Simulation summary

We ran optB88-vdW//rev-vdW-DF2 on Ru(tmm)(CO)3 adsorbed on Al-terminated RuAl(100) precovered with 1.9 tmm per nm² (1.61 nm² cell, tmm: trimethylenemethane) (remark: the same calculation in rev-vdW-DF2 missed its lab check on clean surfaces) and found that its E_ads (negative if bound) is -1.72 eV and its shift in adsorption energy vs. the clean surface (positive if weaker) is -0.02 eV.
When HF on unpassivated, bare Co(0001) (molecularly adsorbed at 1.19 per nm²) is calculated with r2SCAN+rVV10 (remark: this method missed its lab check), the adsorption energy E_ads (negative = exothermic) is -0.24 eV.